Relaxed structures from a DFT study of the aqueous cleavage of the Ge-Ge bond of Ge(GeH3)(OH)2-GeH3 (a cluster model of germanium) by HF; 4 further explicit waters

They can include metastable forms and fragments. Learned potentials proposed many of the starting structures.

The reactants' complex (1 F, 3 Ge, 17 H and 6 O atoms, singlet), relaxed in B3LYP-D4 in a continuum of water:
27
pbc="F F F"
O 0.372 0.791 1.291
Ge -1.305 0.662 0.543
O -1.011 -0.072 -1.113
Ge -2.46 -0.945 1.975
Ge -2.165 2.898 0.069
F 1.848 2.454 -0.367
O -0.317 -2.694 -0.655
O 1.659 -1.552 0.887
O 2.928 -1.181 -1.514
O 1.299 0.901 -2.083
H 0.108 -3.117 -1.416
H -0.82 -1.041 -1.034
H -3.62 -1.581 1.189
H -3.015 -0.216 3.212
H -1.468 -2.035 2.419
H -3.62 2.788 -0.418
H -2.114 3.744 1.354
H -1.3 3.555 -1.022
H 1.616 1.78 -1.155
H 0.427 -2.421 -0.066
H 0.915 1.462 0.825
H 1.228 -0.687 1.125
H 2.03 -1.912 1.706
H 3.852 -0.913 -1.403
H 2.593 -1.35 -0.6
H 1.93 0.141 -1.953
H 0.411 0.541 -1.797

The products' complex (1 F, 3 Ge, 17 H and 6 O atoms, singlet), relaxed in B3LYP-D4 in a continuum of water:
27
pbc="F F F"
O -1.029 1.582 -0.507
Ge -0.19 1.853 1.054
O 0.399 0.271 1.673
Ge 1.39 3.706 0.972
Ge -0.241 -3.28 -1.16
F -1.519 2.111 2.227
O -2.787 -0.467 -0.363
O 2.316 -0.497 -0.089
O -1.649 -1.533 1.884
O 1.044 0.764 -2.18
H -1.682 0.827 -0.471
H 1.13 -0.073 1.088
H 2.458 3.307 -0.053
H 0.612 4.953 0.533
H 1.975 3.858 2.38
H 0.706 -3.141 0.045
H -1.591 -3.846 -0.686
H -0.459 -1.902 -1.805
H 0.383 -4.239 -2.191
H -2.428 -0.942 0.43
H -2.611 -1.064 -1.106
H 1.919 -0.074 -0.891
H 2.247 -1.451 -0.251
H -1.308 -2.432 1.763
H -0.854 -0.947 1.848
H 0.259 1.092 -1.681
H 1.51 1.564 -2.465

An intermediate (1 F, 3 Ge, 17 H and 6 O atoms, singlet), relaxed in B3LYP-D4 in a continuum of water:
27
pbc="F F F"
O 0.773 -0.634 1.323
Ge 1.199 0.6 -0.024
O 1.873 -0.809 -1.167
Ge 3.262 1.81 0.456
Ge -0.579 1.25 -1.563
F 0.293 1.951 1.307
O -2.406 -2.042 -0.441
O -2.172 1.584 1.951
O -1.687 -0.927 1.755
O -0.074 -2.562 -1.696
H 1.13 -1.499 1.066
H 2.7 -1.196 -0.839
H 3.505 1.837 1.979
H 4.478 1.151 -0.23
H 3.143 3.264 -0.045
H -1.965 0.933 -0.974
H -0.492 2.772 -1.801
H -0.442 0.535 -2.923
H -2.039 -1.358 0.892
H -2.816 -2.908 -0.289
H -1.552 -2.233 -0.921
H -2.728 1.933 1.237
H -1.231 1.815 1.692
H -0.655 -0.834 1.61
H -2.015 0.043 1.811
H -0.179 -2.549 -2.659
H 0.675 -1.925 -1.508

An intermediate (1 F, 3 Ge, 17 H and 6 O atoms, singlet), relaxed in B3LYP-D4 in a continuum of water:
27
pbc="F F F"
O -0.097 0.986 1.667
Ge 1.579 0.547 1.12
O 1.322 -0.991 0.232
Ge 2.921 2.31 0.093
Ge 0.539 -0.251 -2.857
F 2.287 -0.107 2.626
O -1.444 -1.067 2.899
O -2.337 -1.61 -0.987
O -1.945 1.025 -0.468
O -0.75 -2.418 0.828
H -0.133 1.858 2.097
H -1.889 -1.71 -1.847
H 3.172 3.359 1.18
H 4.21 1.637 -0.388
H 2.068 2.845 -1.061
H -0.673 -1.183 -3.347
H -0.351 1.086 -2.812
H 1.111 0.018 -4.322
H 0.106 -1.907 0.602
H -1.032 -0.232 2.568
H -2.395 -0.884 2.955
H -2.273 -0.634 -0.8
H 1.225 -0.816 -0.763
H -1.309 1.031 0.281
H -1.401 1.229 -1.251
H -1.417 -2.156 0.074
H -1.095 -1.964 1.682

An intermediate (1 F, 3 Ge, 17 H and 6 O atoms, singlet), relaxed in B3LYP-D4 in a continuum of water:
27
pbc="F F F"
O 0.246 -1.657 -0.008
Ge -0.968 -0.547 0.793
O 1.047 -0.091 2.262
Ge -1.831 -1.429 2.902
Ge -0.869 1.808 0.123
F -2.309 -1.082 -0.4
O 0.767 -0.863 -2.588
O 2.228 1.321 -1.921
O 3.042 0.61 0.588
O -1.97 -0.429 -3.039
H 1.043 -1.764 0.535
H 0.847 0.644 2.861
H -1.712 -0.337 3.979
H -3.306 -1.837 2.731
H -0.989 -2.653 3.305
H -2.164 2.473 0.63
H -0.815 1.904 -1.411
H 0.347 2.512 0.744
H -0.153 -0.675 -2.881
H 1.658 0.563 -2.22
H 0.642 -1.209 -1.672
H 2.743 0.906 -0.311
H 1.628 2.081 -1.881
H 3.628 1.313 0.905
H 1.781 0.237 1.676
H -2.381 -1.114 -3.587
H -2.182 -0.684 -2.115
